DFT results

Compound; Space group; System; Method; Remark; Result
unimolecular decomposition of RhCl(CO)₂(g) to Rh(CO)₂(g) and Cl(g); -; -; ωB97M-V//ωB97X-D3(BJ); not checked against measurements; bond dissociation energy at 0 K 3.67 eV
[NiF(H₂O)₅]⁺ dissolved in water; -; octahedral triplet, two unpaired electrons; B3LYP-D4/C-PCM with no outer waters; -; "bond distance R(Ni–F) 1.946 Å; shortest nickel–water bond length 2.104 Å; longest Ni–OH2 bond length 2.112 Å"
metal-insulator-metal stack (amorphous HfO₂, TiN(001) electrodes, O excess of 5.2 atoms/nm²); -; "O atom (bonded to 2 Ti at 1.85 to 2.08 Å and 1 Hf at 2.06 Å; 2.4 Å from the defect's centre; 1.5 Å outside the electrode's outer plane) at interstitial F (2.5 Å into the amorphous HfO2 from the electrode's outer plane) in a stack"; PBEsol ΔSCF on r2SCAN geometries; "atoms' shifts narrowly missed their lab check; one small model of the interface; the stack has a lower, rebuilt form; includes a wider rearrangement of the stack; atoms move off their sites"; "XPS binding-energy shift of O 1s from the same atom's defect-free value -0.64 eV; initial-state contribution to the O 1s core-level shift relative to the same atom without the defect -0.40 eV; final-state term of ΔEB(O 1s) relative to the same atom in the defect-free model -0.24 eV"
clean Si₀.₇₅Ge₀.₂₅(001)-(2×1) strained to Si (−1.0%); -; reaction As (adatom) + Si (top layer) → As (top layer) + Si (adatom) (an adatom's exchange into the top layer), in-plane supercell area 2.36 nm²; r2SCAN+rVV10; "not checked against measurements; a bare dimer is flat rather than buckled in some state; one random arrangement of the alloy"; "ΔE‡ 1.34 eV; reverse barrier height Eb,rev 1.18 eV"
Al₃Sc; -; type-B ledge (close-packed, with a triangular microfacet as its riser) on the (111)-oriented surface, L12 structure, unreconstructed, one layer high, from the vicinal (332) surface with terraces 13.3 Å wide, second lowest-energy edge termination in PBEsol at midway chemical potentials, whose least coordinated atom is Sc with 7 neighbours, with 0.33 more Sc atoms per period than the crystal and its terraces would have; r2SCAN+rVV10 on rescaled PBEsol geometries; this method missed its lab check; "ledge energy per edge period with μ at the mean of its pure-element bounds 599 meV; step line energy at the midpoint of the chemical potential range bounded by the pure elements 103.8 meV/Å; step formation energy per period in the Al-rich limit (μ_Al of pure Al) 925 meV; step formation energy per period in the Sc-rich limit (μ_Sc of pure Sc) 274 meV"
Zn; #194; (0001) extrinsic stacking fault; PBEsol on r2SCAN geometries; not checked against measurements; fault energy per unit area 184 mJ/m²
gas-phase dissociative electron attachment e⁻ + PCl2(OSiMe3) → PCl(OSiMe3) + Cl⁻; -; -; ωB97M-V//ωB97X-D3(BJ); not checked against measurements; thermodynamic threshold (T = 0 K) 0.00 eV
LiNbO₃; #161; LiNbO₃ prototype, fully relaxed shear in the (112̄0)[11̄00] slip system; r2SCAN; on a k-mesh that may miss the band edges; "calculated bandgap under a shear strain of 0% 4.00 eV; calculated bandgap under a shear strain of 1.4% 3.99 eV; calculated bandgap under a shear strain of 3.5% 3.94 eV; calculated bandgap under a shear strain of 7% 3.85 eV; calculated bandgap under a shear strain of 10.5% 3.76 eV; calculated bandgap under a shear strain of 14% 3.65 eV"